crystal	case	method	remark	initial-state O 1s binding-energy shift (relative to its element's mean in the defect-free film) [eV]	initial-state O 1s binding-energy shift (relative to the same atom without the defect) [eV]
amorphous In-Ga-Zn oxide (In:Ga:Zn = 3:2:1)	O atom (bonded to 3 In and 1 Ga; 3.68 Å from the defect) at interstitial H (charge -1; as a hydroxyl; nearest metals Ga at 2.4 Å, In at 2.8 Å, In at 3.0 Å, In at 3.2 Å and Ga at 3.2 Å)	r2SCAN	not checked against measurements; a learned potential made the glass; it may ionize in a larger cell; metals trap two of the electrons, and in HSE06 such forms are almost never as stable as charge +1; includes a lasting rearrangement of the glass; without the cell's charged background, about 0.2 eV higher per unit of positive charge; with the core hole its sign may differ	-0.07	-0.18